Simulation summary

RhCo2Sn (P4/mmm)
functional: MACE-MPA-0 (machine-learned potential)
bulk modulus K: 166 GPa

Ba3Mg2Cu2P4 (P-3m1)
functional: PBEsol
bulk modulus K: 60 GPa

BaLaZn2Ga2 (P-3m1)
functional: PBEsol
bulk modulus K: 48 GPa

MgAgZn4Al6 (C2/m)
functional: HSE06
bulk modulus K: 75 GPa

AgScSe2 (I-42d)
functional: PBEsol
bulk modulus K: 55 GPa

NbVIr2O8 (Immm)
functional: SevenNet-0 (machine-learned potential)
bulk modulus K: 206 GPa

TiMoRh3Co3 (P-4m2)
functional: PBEsol
bulk modulus K: 269 GPa

ZnTlInSnP4 (I-4)
functional: MACE-MPA-0 (machine-learned potential)
bulk modulus K: 66 GPa

TiTaW4 (Cmmm)
functional: HSE06
bulk modulus K: 259 GPa

Mg2AgInTe4 (I-42m)
functional: PET-MAD-S 1.6+D3(BJ) (machine-learned potential)
bulk modulus K: 39 GPa

Au2ZnGa2 (P-3m1)
functional: PBEsol
bulk modulus K: 100 GPa

BeZnCdTe3 (Cc)
functional: HISS
bulk modulus K: 52 GPa